Computed values

Within transition-state theory on r2SCAN+rVV10, an individual Cu adatom on a one-atom-thick Zn overlayer lattice-matched to its Cu(100) substrate (remark: not checked against measurements; the added element's arrangement is assumed) is found to have a per-path rate constant for hopping in the lowest-barrier direction at 25 °C of 2.2e+10 s⁻¹ and a per-path rate constant for hopping in the lowest-barrier direction at 100 °C of 6.1e+10 s⁻¹.
Within transition-state theory on RPBE with PBEsol's prefactor, a single Cu adatom on a 1-ML pseudomorphic Co overlayer on Ru(0001) (remark: not checked against measurements; the program warned about an electronic state; the added element's arrangement is assumed; only a scale, as the barrier is under 3 kT) is found to have a per-path rate constant for hopping in the lowest-barrier direction at 100 °C of 2e+11 s⁻¹, a per-path rate constant for hopping in the lowest-barrier direction at 250 °C of 4e+11 s⁻¹ and a per-path rate constant for hopping in the lowest-barrier direction at 400 °C of 5.8e+11 s⁻¹.